DFT results

With HSE06, we obtain for Y_Si in diamond cubic silicon a d_min(Y–Si), q = +1 of 2.70 Å, an off-center displacement of Y (charge state +1) of 1.04 Å, a d_min(Y–Si), q = 0 of 2.70 Å, an off-center displacement of Y (charge state 0) of 1.03 Å, a d_min(Y–Si), q = -1 of 2.72 Å and an off-center displacement of Y (charge state -1) of 1.03 Å.